Compound & Space group & Case & Method & Remark & Result & experiment \\
\hline
Ga$_4$SnSb$_2$Te & #121 & - & TASK & - & calculated smallest direct gap 0.657 eV & - \\
Re$_2$MoS$_5$Se & #8 & - & HSE06+D3(BJ) & - & calculated smallest direct gap 1.173 eV; harmonic mean of the directional hole effective masses 1.366 mₑ & - \\
wurtzite gallium nitride & - & uniaxial strain ∥ [11$\bar{2}$0]: +2.4%, transverse dimensions constant & GW (G0W0@PBEsol) & doubtful: the result may have an error that comes from the set-up or the analysis & calculated smallest direct gap 2.802 eV & unstrained GaN (wurtzite, P63mc): band gap = 3.4 eV (at Γ) \\
Ca$_2$PtO$_4$ & #74 & - & HSE12 & - & calculated smallest direct gap 3.387 eV & - \\
monoclinic LuNbS4 & C2/c & - & B3LYP+SOC & - & calculated smallest direct gap 1.687 eV & - \\
TiSi$_2$C$_3$ & #186 & uniaxial strain ε = +3% along [0001] & DFT (r2SCAN) & - & calculated smallest direct gap 1.651 eV & - \\
MgCdZn$_2$O$_4$ & #121 & - & hybrid DFT (HSE06) & - & calculated smallest direct gap 2.460 eV & - \\
Ti$_2$N$_2$O & #139 & same cell size and shape as Zr$_2$N$_2$O & hybrid DFT (HSE06) & - & calculated smallest direct gap 2.151 eV & - \\